First-principles data

r2SCAN+rVV10 gives the etch step (*O)3SiF + HF(g) + HF(g) → (*O)2SiF2 + *OH + HF(g) (HF breaking the Si-O back bond, with a second HF as the proton's relay) on amorphous SiO2 with 4.1 F per nm² (at the Si that starts bonded to F at 1.56, O at 1.61, O at 1.62 and O at 1.64 Å, whose 1.64 Å bond breaks, 1.45 nm² cell) (remark: one patch of a glass that a learned potential made; one site of one small amorphous model; the surface is metastable, as it has a lower form) a Si-F distance at the transition state (a bond that the reaction forms) of 1.86 Å, a F-H distance at the transition state (a bond that the reaction forms) of 1.14 Å, a O-H distance at the transition state (a bond that the reaction forms) of 1.16 Å, a F-H distance at the transition state (a bond that the reaction breaks, shorter of two) of 1.15 Å, a F-H distance at the transition state (a bond that the reaction breaks, longer of two) of 1.19 Å and a Si-O distance at the transition state (a bond that the reaction breaks) of 1.78 Å.